Computed values

Calculations on Sn5C2Ge3 (R3m, No. 160) (4 GPa) with MACE-MPA-0 (machine-learned potential) (remark: without LO-TO splitting) yield a top zone-centre optical mode of 507 cm⁻¹.